Calculated properties

tetragonal Cs₂SrCdBi₂ in #115, on the lattice of Cs2SrMgBi2 by HSE06 => calculated min. direct gap 0.726 eV
triclinic TlHSe in #2 by r²SCAN+D3(BJ) => formation energy from the elements -0.1 eV/atom
BiInO3 in Pna21, +1% biaxial strain in the (010) plane by PBEsol => strain energy 1.419 meV atom⁻¹, half-trace of the in-plane stress tensor (compression negative) 1.596 GPa
BaBiAsB2O7 in R3 by MACE-MPA-0+D3(BJ) (machine-learned potential) => largest normal-mode wavenumber at the simulation cell's Brillouin-zone center 1053 1/cm
monoclinic Ca₂Al₃InO₈ in #6 by PBEsol => average ε∞ 3.558, polarization-averaged long-wavelength refractive index 1.886
cubic PdGaSn in #216 by PBEsol => formation energy from the elements -0.4 eV/atom
hexagonal CoPt₅Cu₆ in #189 by PBEsol => cell volume per atom 13 Å3/atom
TiNb3Ru in R3m by PET-OMat-S (machine-learned potential) => formation energy from the elements -0.2 eV/atom
tetragonal LaGe₂TaO₈ in #82 by HSE06 => calculated electronic band gap 4.8 eV
In5P2Sb3 in R3m by PET-MAD-S 1.6 (machine-learned potential) => min. optical phonon freq. at Γ (imag. as negative) 27.11 1/cm, mean phonon thermal conductivity κph at a temperature of 300 K 10.34 W/mK, κL perpendicular to c at 300 K 11.22 W/mK, κL,c(300 K) 8.584 W/mK, κl,avg (300 K, no isotope scattering) 10.39 W/mK
cubic perovskite CsYbCl₃ by r2SCAN (remark: without LO-TO splitting) => highest phonon wavenumber at q = 0 (without LO–TO splitting) 236 1/cm
trigonal BaSrZn₂Sn₂ in #164 by PBEsol => electronic DOS in a window of about ±0.2 eV centered on the Fermi energy 0.255 states/eV per atom